Computed values

The γ-line for a rigid shift of 1/2[110] on the (001) plane of GaSb (F4̄3m) (between atomic planes 1.53 Å apart) was studied in r2SCAN, where its modulus of the Burgers vector for this slip equals 4.336 Å.
The γ-line for a rigid shift of 1/2[110] on the (001) plane of TiC (Fm3̄m) was studied in r2SCAN, where its modulus of the Burgers vector for this slip equals 3.060 Å.
Shear displacement by [100] across the (011) plane in WSi₂ (I4/mmm) (between atomic planes 1.00 Å apart, under 3% tensile strain along the plane's normal, counting the work against that constant stress) was studied in r2SCAN, where its modulus of the Burgers vector for this slip equals 3.211 Å.
The γ-line for a rigid shift of 1/2[11̄0] on the (111) plane of ZnSe (F4̄3m) (in the shuffle set, under 2% tensile biaxial strain in the plane) was studied in r2SCAN, where its modulus of the Burgers vector for this slip equals 4.087 Å.